DFT results

Compound & Symmetry & Theory & Cell volume per atom [Å3/atom] \\
\hline
Cl$_2$CuHg$_2$ & P-4m2, tetragonal & optB86b-vdW & 25.3 \\